First-principles data

| Formula | Symmetry | System | Functional | Remark | Defect formation energy [eV] |
|---|---|---|---|---|---|
| Y8CP3S4 | R-3m | V_{S}^× (site 1 of 2), 32-atom cell, chemical potentials of the pure elements | HSE06 | doubtful: it includes the strain energy of another functional's geometry | 4.69 |
| Rh2Pt9Au | P4/mmm | neutral N interstitial, 24-atom cell, from the pure elements | MACE-MPA-0 (machine-learned potential) | - | 1.86 |
| HgO | C2/c | V_{O}^×, Hg-rich environment, 36 atoms per supercell | HSE06+D3(BJ) | doubtful: it includes the strain energy of another functional's geometry | 0.57 |
| Ge4Si5C3 | P3m1 | neutral C vacancy (site 2 of 3), 36-atom cell, from the pure elements | r²SCAN | - | 1.28 |
| Hf3S2SeTe3 | Cm | V_{Hf}^× (next to 3 S, 2 Se and 1 Te), 27-atom cell, chemical potentials of the pure elements | HSE06+D3(BJ) | doubtful: it includes the strain energy of another functional's geometry | 6.08 |
| LiRaFeF6 | P312 | Cu_{i}^×, 27-atom cell, chemical potentials of the pure elements | r²SCAN | doubtful | 2.23 |
| LaAg2O4 | C2/c | Ag_{La}^×, 28-atom cell, chemical potentials of the pure elements | GGA-PBEsol | - | 9.11 |
| Ca2OsInO6 | P21/c | neutral Ca-on-In antisite, 40-atom cell, from the pure elements | r²SCAN+D3(BJ)-ATM | not the ground state | -2.47 |
| SrRh4Si3 | P4/mmm | Si_{i}^×, 32-atom cell, chemical potentials of the pure elements | r²SCAN+rVV10+SOC | doubtful: it includes the strain energy of another functional's geometry | -1.21 |
| Sr4Pt3Ga | Pmm2 | V_{Sr}^× (next to 6 Pt), 32-atom cell, chemical potentials of the pure elements | BLYP | doubtful: it includes the strain energy of another functional's geometry | 3.06 |
| SrGeN2 | I-42d | V_{Sr}^×, 32-atom cell, chemical potentials of the pure elements | GGA-PBEsol | doubtful | 5.22 |
| SrCo2Ga3 | Cmcm | Co_{i}^×, 24-atom cell, chemical potentials of the pure elements | GGA-PBEsol | - | 2.37 |
| BaCaZnSe3 | Cmcm | neutral Ba vacancy, 36-atom cell, from the pure elements | GGA-PBEsol | - | 6.49 |
| Ge6S3SeTe2 | Pm | neutral Te vacancy (site 2 of 2), 24-atom cell, from the pure elements | WC | doubtful: it includes the strain energy of another functional's geometry | 1.93 |
| Hf3Au5 | P4/mmm | V_{Au}^× (site 2 of 3), Au-rich environment, 32 atoms per supercell | r²SCAN+SOC | doubtful: it includes the strain energy of another functional's geometry | 1.62 |
| TiCu6Al6 | C2/m | Ti_{Cu}^× (site 2 of 2), 26-atom cell, chemical potentials of the pure elements | HSE06 | doubtful: it includes the strain energy of another functional's geometry | 1.45 |
| SiC | Amm2 | neutral Si-on-C antisite (next to 2 C), 48-atom cell, C-rich | r²SCAN+rVV10 | - | -0.48 |
| Y3AuAl3Si2 | P31m | neutral Au-on-Y antisite, 54-atom cell, from the pure elements | r²SCAN | - | 2.19 |
| ordered CdSe0.5Te0.5 | P3m1 | Cd_{Te}^×, 36-atom cell, chemical potentials of the pure elements | r²SCAN+D3(BJ)-ATM+SOC | doubtful: it includes the strain energy of another functional's geometry | 3.22 |
| Cd5S4Se | R-3m | neutral S vacancy (site 1 of 2), 30-atom cell, from the pure elements | HSE06 | doubtful: it includes the strain energy of another functional's geometry | 2.83 |
| ordered Mg0.5Cd0.5O | Pmmn | Cd_{Mg}^×, 32-atom cell, chemical potentials of the pure elements | SevenNet-l3i5+D3(BJ) (machine-learned potential) | - | 3.71 |
| Lu2Ge2O7 | C2/m | V_{Lu}^×, 33-atom cell, chemical potentials of the pure elements | GGA-PBEsol | - | 14.67 |
| CrIr3 | P6_3/mmc | V_{Cr}^×, Ir-rich environment, 24 atoms per supercell | r²SCAN | - | 1.95 |
| CaNiCu4 | P-6m2 | Ca_{i}^×, 36-atom cell, chemical potentials of the pure elements | PET-OMat-S (machine-learned potential) | - | 2.55 |